Computed values

Ti$_4$Co in I4/m, #87, (100) slab, 10.5 Å thick film; DFT-HSE06; E$_{vac}$ − E$_F$ 3.75 eV
Zr$_3$NbN$_3$ in Cmcm, #63, (110) slab, 12.6 Å thick film; r²SCAN+SOC; E$_{vac}$ − E$_F$ 3.16 eV
Ta$_2$WMn in P4/mmm, #123, (110) slab, 8.8 Å thick film; WC; E$_{vac}$ − E$_F$ 4.76 eV
Zr$_2$TaFe, (110)-cut slab, ~9 Å thick, outermost Fe replaced by Ru; BLYP; E$_{vac}$ − E$_F$ 3.11 eV
Nb$_2$IrAl$_3$, (10$\bar{1}$0)-cut slab, with a thickness of about 9 Å, orientation given in the ordered crystal's own axes; DFT-PBEsol; E$_{vac}$ − E$_F$ 3.98 eV
AgInBi in F-43m, (110) surface, 9.6 Å film; DFT (LDA); E$_{vac}$ − E$_F$ 4.38 eV
ordered MgIn$_{0.8}$Al$_{0.2}$ in P4/mmm, #123, (101) slab, 9.4 Å thick film; MS-PBEl; E$_{vac}$ − E$_F$ 3.77 eV
BaSr$_2$Fe$_2$O$_6$ in I4/mmm, #139, (101) slab, 11.3 Å thick film; DFT-r2SCAN (remark: not the ground state); E$_{vac}$ − E$_F$ 3.05 eV